Calculated properties

crystal; symmetry; functional; transverse speed of sound in a polycrystal [km/s]; elastic Debye temperature [K]
Hf2Zr2Si4Se3S; I4mm, no. 107; PET-OMAD-S (machine-learned potential); 3.224; 410.2
Al4GeO8; C2/m, no. 12; GGA-PBEsol; 5.021; 772.7
Zn2CdHgSe4; P-42m, no. 111; GGA-PBEsol; 1.677; 192.4
Cd2MgZnSe4; Pm, no. 6; PET-OMat-S (machine-learned potential); 1.908; 211.2
MgZnF4; I41md, no. 109; SevenNet-l3i5+D3(BJ) (machine-learned potential); 3.208; 473.4
Sc2PdPtSb2; P-4m2, no. 115; r²SCAN; 2.590; 310.4
Ta2NbSb; Ama2, no. 40; MACE-MPA-0 (machine-learned potential); 2.548; 321.8
TaNb2Ge6; C222; PET-MAD-S 1.6 (machine-learned potential); 3.547; 460.7